hexagonal Ga3P2As in P63mc, In_{Ga} (next to 1 As and 3 P), 1/24 substitution by hybrid DFT (HSE06) -> theoretical widest gap near the Fermi level 1.763 eV, theoretical gap between filled and empty levels 1.763 eV
Al2AsSb in R-3m, (010) surface, 7.6 Å film by optB88-vdW (remark: doubtful: it includes the strain energy of another functional's geometry) -> surface energy 0.59 J/m²
rhombohedral VTe2H in R3m by DFT (LDA) (remark: doubtful: it includes the strain energy of another functional's geometry) -> formation energy -0.36 eV per atom
rhombohedral CaHgBr2 in R-3m, (11-20) surface plane, 4.1 Å thick film by r2SCAN+SOC -> electron affinity 2.32 eV
orthorhombic CaPtSb in Pnma, As_{Sb}, dopant: As, 25% by HISS -> density of states within about 0.4 eV of the Fermi level 0.321 states/eV per atom
orthorhombic GaAl2B2N5 in Imm2, (010) surface plane, 7.1 Å thick film by hybrid DFT (HSE06) -> theoretical smallest direct gap 2.790 eV
Lu4NO3 in Pm-3m by hybrid DFT (HSE06) -> theoretical band gap 0.00 eV
L12-ordered Au3Cu, Re_{Cu}, 1/8 substitution by hybrid DFT (HSE06) -> density of states within about 0.4 eV of the Fermi level 0.359 states/eV per atom
orthorhombic Zr2TiCo2Si3 in Cmc21 by DFT-PBEsol -> formation energy -0.91 eV per atom
monoclinic GdBiO3 in Cm, N_{O} (site 4 of 4), dopant: N, 8.33% by DFT-PBEsol -> lattice constant a 8.774 Å, lattice constant b 8.628 Å, lattice constant c 4.264 Å, mean distance from the doped site to its 3 nearest neighbours 2.299 Å, change in volume per atom -4.578 %
orthorhombic Rh6NiAl5 in Cmmm by DFT-PBEsol -> longitudinal speed of sound in a polycrystal 6.393 km/s, transverse speed of sound in a polycrystal 3.449 km/s, elastic Debye temperature 488.0 K
trigonal IrPt2 in P-3m1, (10-10) surface plane, 12.0 Å thick film by hybrid DFT (HSE06) -> work function 5.52 eV